Computed values

## Sc4Co2Au intermetallic, slab model of the (0001) surface, thickness t ≈ 14 Å (ordered-cell indices), Y substitution at the outermost Sc sites
HSE06 hybrid DFT results
average DOS within approximately ±0.2 eV of the Fermi level: 0.453 states/eV per atom

## MgPtPd4 intermetallic (Cmmm), (100)-oriented surface, 3.9 Å thick layer
r2SCAN meta-GGA results
average DOS within approximately ±0.2 eV of the Fermi level: 1.157 states/eV per atom

## tungsten molybdenum chromium nitride W2MoCrN4 (P-6m2), (11-20)-oriented surface, 4.2 Å thick layer
DFT (PBEsol) results
average DOS within approximately ±0.2 eV of the Fermi level: 0.441 states/eV per atom

## SrCa3Zn intermetallic (Cm), (010)-oriented surface, 8.2 Å thick layer
HSE12s results
average DOS within approximately ±0.2 eV of the Fermi level: 1.086 states/eV per atom

## zirconium zinc antimonide Zr4ZnSb (P4/mcc), (101)-oriented surface, 8.6 Å thick layer
DFT (PBEsol) results
average DOS within approximately ±0.2 eV of the Fermi level: 1.088 states/eV per atom

## SnAsSe3 (P63mc), ultrathin sheet, 3-layer
rev-vdW-DF2 results
average DOS within approximately ±0.2 eV of the Fermi level: 0.517 states/eV per atom

## magnesium boride MgB2, slab model of the (10-11) surface, around 11 angstroms thick, outermost magnesium swapped out for scandium
r2SCAN meta-GGA results
average DOS within approximately ±0.2 eV of the Fermi level: 0.211 states/eV per atom

## (110) Ni3Te2Se4 surface (C2/m), 7.2 Å thick layer
SOGGA results
average DOS within approximately ±0.2 eV of the Fermi level: 0.637 states/eV per atom

## Fe3Al2 intermetallic (Fdd2), (010)-oriented surface, 9.2 Å thick layer
HSE06 hybrid DFT results
average DOS within approximately ±0.2 eV of the Fermi level: 0.326 states/eV per atom
near-EF spin polarization: -12.34 %
highest spin moment of any atom: 2.940 μB

## MgIn8 (I4/mmm)
r2SCAN meta-GGA results
remark: doubtful
average DOS within approximately ±0.2 eV of the Fermi level: 0.385 states/eV per atom

## Sr2Ca2Mg intermetallic (I4/mmm), (110)-oriented surface, 8.8 Å thick layer
r2SCAN meta-GGA results
remark: doubtful
average DOS within approximately ±0.2 eV of the Fermi level: 1.158 states/eV per atom

## C14 TiZn2 (P63/mmc), (10-10) surface, 4.3 Å film
DFT (PBEsol) results
average DOS within approximately ±0.2 eV of the Fermi level: 0.926 states/eV per atom
near-EF spin polarization: -8.09 %
highest spin moment of any atom: 0.867 μB